First-principles data

Crystal  Space group  Case  Functional  γ_surf [J m⁻²]
half-Heusler TaCoSn  F-43m, No. 216  (110) slab, 6.2 Å film  PET-OMat-S (machine-learned potential)  2.04
TlMnCl3  Pnma  (010) surface, 3.8 Å film  PBEsol  0.12